Computed values

hexagonal AuAg5 [P-62m], Pd(Ag) center (next to 9 Ag and 3 Au), sublattice concentration 1/30 by r2SCAN+SOC -> average DOS within approximately ±0.4 eV of the Fermi level 0.259 states/eV per atom
hexagonal Co2Pd [P-62m], V(Co) (q = 0) center (next to 6 Co and 6 Pd), 36-atom supercell by PBEsol -> average DOS within approximately ±0.4 eV of the Fermi level 0.987 states/eV per atom, spin polarization ratio near the Fermi energy -69.33 %, net spin magnetisation per cell 45.43 Bohr magnetons, largest single-site spin moment (m_max) 1.909 Bohr magnetons
tetragonal Pt2CuGa [P4/mmm] by WC -> average DOS within approximately ±0.4 eV of the Fermi level 0.240 states/eV per atom
rhombohedral Y2VIr3 [R-3m], Y(Ir) (q = 0) center, 24-atom supercell by optB88-vdW -> average DOS within approximately ±0.4 eV of the Fermi level 0.636 states/eV per atom
La3Al4Si6 [P-3m1], Ba substituting for La (6-fold site), 1 in 12 by HSE06 -> average DOS within approximately ±0.4 eV of the Fermi level 0.273 states/eV per atom
LaPt4Pd [P-6m2], Li substituting for Pd, 1 in 6 by HSE06 -> average DOS within approximately ±0.4 eV of the Fermi level 0.482 states/eV per atom
orthorhombic V12Al3Ge [Pmmm], Zn(Al) center (site 2 of 2), sublattice concentration 1/6 by r2SCAN -> average DOS within approximately ±0.4 eV of the Fermi level 1.278 states/eV per atom
TaWV2S8 [P3m1], neutral S vacancy (site 4 of 8), 36-atom cell by r2SCAN+D3(BJ) -> average DOS within approximately ±0.4 eV of the Fermi level 0.318 states/eV per atom, spin polarization ratio near the Fermi energy -20.65 %, net spin magnetisation per cell 5.825 Bohr magnetons, largest single-site spin moment (m_max) 0.992 Bohr magnetons
tetragonal In [I4/mmm] by r2SCAN+SOC -> average DOS within approximately ±0.4 eV of the Fermi level 0.396 states/eV per atom
monoclinic NbW3S4Te4 [Pm] by HSE06 -> average DOS within approximately ±0.4 eV of the Fermi level 0.296 states/eV per atom
tetragonal PdGa4Al [I4/mcm] by r2SCAN -> average DOS within approximately ±0.4 eV of the Fermi level 0.213 states/eV per atom
CaHfCu4Al2 [P-6m2], W substituting for Hf, 1 in 4 by r2SCAN -> average DOS within approximately ±0.4 eV of the Fermi level 0.378 states/eV per atom
orthorhombic Ti5Ge3 [Fmmm], V(Ti) (q = 0) center (11-fold site), 32-atom supercell by HSE03 -> average DOS within approximately ±0.4 eV of the Fermi level 0.809 states/eV per atom
orthorhombic Au6Ag2Ge [Cmmm], Ag(Au) (q = 0) center (next to 2 Ag, 7 Au and 2 Ge), 27-atom supercell by optB88-vdW (remark: doubtful: the cells may differ in a second way, such as a distortion that only some of them made, so their differences needn't come from the stated change) -> average DOS within approximately ±0.4 eV of the Fermi level 0.314 states/eV per atom
orthorhombic BaMg5Al2 [Immm] by r2SCAN+D3(BJ)-ATM -> average DOS within approximately ±0.4 eV of the Fermi level 0.393 states/eV per atom
orthorhombic Sc5PBi2As2 [Imm2] by GAM -> average DOS within approximately ±0.4 eV of the Fermi level 0.251 states/eV per atom
rhombohedral HfZr5NbN7 [R3m] by LDA -> average DOS within approximately ±0.4 eV of the Fermi level 0.334 states/eV per atom
hexagonal BaFeO3, V(Ba) (q = 0) center (site 1 of 2), 30-atom supercell by r2SCAN (remark: doubtful: the average over energy may be far from the value at the Fermi level itself, and can even change the other way) -> average DOS within approximately ±0.4 eV of the Fermi level 0.098 states/eV per atom, spin polarization ratio near the Fermi energy -89.71 %
cubic Laves phase TiCo2, Ba(Ti) center, sublattice concentration 1/8 by vdW-DF2 -> average DOS within approximately ±0.4 eV of the Fermi level 1.532 states/eV per atom
SrCuSi3 [I4mm], In substituting for Si (5-fold site), 1 in 27 by PBEsol -> average DOS within approximately ±0.4 eV of the Fermi level 0.227 states/eV per atom
monoclinic MgAgF4 [P21/c], O(i) (q = 0) center, 24-atom supercell by LDA -> average DOS within approximately ±0.4 eV of the Fermi level 0.298 states/eV per atom
tetragonal HfPd2In [P4/mmm], (001) biaxial strain ε∥ = +1.6%, ordered-cell indexing by rev-vdW-DF2 -> average DOS within approximately ±0.4 eV of the Fermi level 0.531 states/eV per atom
tetragonal PtAl4Si [P4/mmm], Cu(Si) center, sublattice concentration 1/4 by r2SCAN -> average DOS within approximately ±0.4 eV of the Fermi level 0.240 states/eV per atom
Ti2V2GeSi [P4mm] by r2SCAN+rVV10 -> average DOS within approximately ±0.4 eV of the Fermi level 0.551 states/eV per atom